Computed values

When AlGeTe3 (P-31m) (temperature: 300, mass of: Al, mass: 115.0) is calculated with Boltzmann equation in r2SCAN+rVV10, with Al's mass set to 115, the relative coherence contribution to the lattice thermal conductivity at 300 K (BTE, r2SCAN, one element's mass changed) is 3.41 %, the four-phonon contribution to the total scattering rate of heat-carrying phonons at 300 K with one element's mass modified (BTE, r2SCAN) is 5.3 %, the phonon MFP at 50% κ$_L$ accumulation at 300 K from the r2SCAN BTE with the atomic mass of one element modified is 49.1 nm, the κ$_{ph}$,a (300 K, r2SCAN BTE, modified mass for one atomic species) is 3.84 W m⁻¹ K⁻¹, the phonon thermal conductivity along the b axis at T = 300 K from r²SCAN Boltzmann transport calculations with the mass of one atomic species modified is 3.84 W m⁻¹ K⁻¹ and the lattice thermal conductivity along the c axis at 300 K (BTE, r2SCAN, one element's mass modified) is 0.92 W m⁻¹ K⁻¹. When CaTi$_2$O$_4$ (#63) is calculated with r2SCAN+U, the calculated band gap E$_g$ is 1.3 eV. We ran strained cells' levels (r2SCAN, without spin-orbit coupling) on AgScS$_2$ (#160) and found that its electron deformation potential is 2.2 eV. We ran r2SCAN on Zr$_6$CoBi$_2$ (#189) and found that its shear modulus μ is 63 GPa and its Young's modulus E is 160 GPa. When BaY$_2$(SeO$_3$)$_4$ (#2) (gap: HSE06, wavelength: 589, thickness: 500) is calculated with an independent-particle absorption spectrum (r2SCAN, shifted to HSE06's gap), the calculated absorption onset offset E$_{onset}$ − E$_g$ is 0.05 eV, the real refractive index (589 nm) is 1.78 and the birefringence (λ = 589 nm) is 0.109. We ran r2SCAN+rVV10 on the (101) face of ZnAl$_2$Se$_4$ (zinc aluminum selenide) (#82) and found that its E$_{surf}$ is 0.8 J m⁻². We ran Boltzmann equation in r2SCAN, with Pt's mass set to 95.6 on NiPtF6 (R-3) (temperature: 300, mass of: Pt, mass: 95.6) (remark: without scattering by spins) and found that its phonon thermal conductivity along the b axis at T = 300 K from r²SCAN Boltzmann transport calculations with the mass of one atomic species modified is 10.78 W m⁻¹ K⁻¹ and its lattice thermal conductivity along the c axis at 300 K (BTE, r2SCAN, one element's mass modified) is 15.73 W m⁻¹ K⁻¹. When Ti$_3$Si$_4$ (#63) is calculated with r2SCAN, the bulk modulus is 142 GPa. We ran r2SCAN on Sc7Si2Te2 (Imm2) and found that its magnetic moment per atom is 0.0 μB per atom. When CdAlSbS (#31) is calculated with HSE06, the HSE06 minimum same-k energy spacing from the lowest conduction band to the next near the conduction band minimum (up to 5 eV) is 0.74 eV. When orthorhombic distrontium silicide is calculated with HSE06, the magnetic moment per atom is 0.0 μB per atom. We ran a thermal average over PBEsol's bands (fitted to HSE06's, with spin-orbit coupling) on Al$_5$As$_3$Se$_3$ (#8) (carriers: both) and found that its HSE06 hole conductivity mass m*$_{cond}$ is 0.959 m_0. When a (10$\bar{2}$)-oriented InNb$_3$O$_9$ surface (#4) is calculated with PBEsol, the E$_{surf}$ is 0.7 J m⁻². When a (112)-oriented SnGeO$_4$ surface (#82) is calculated with r2SCAN, the E$_{surf}$ is 0.7 J m⁻². When HgSbP (#160) is calculated with rev-vdW-DF2, the E$_{form}$ is 0.1 eV atom⁻¹. When InAl$_2$N$_3$ (#36) is calculated with r2SCAN, the E$_{form}$ is -1.1 eV atom⁻¹.